{"compound": "thallium-doped germanium (Fd-3m) with a substitutional dopant concentration of 6.8×10²⁰ cm⁻³ (1.56 at.%)", "system": "neutral dopants on a regular lattice, r2SCAN cell of the dopant-free crystal, SOC off, L valley used for the CBM", "method": "HSE06 on r2SCAN geometries", "remark": "not checked against measurements", "energy of the Γ valley above the CBM (undoped) [eV]": -0.042, "Gamma-valley energy shift with respect to the CB edge due to doping [eV]": 0.002, "Ec(0.81 ΓX) − E_CBM in the undoped host [eV]": 0.322, "doping-induced shift of the conduction band valley at 0.81 of the way from Γ to X relative to the band edge [eV]": -0.004}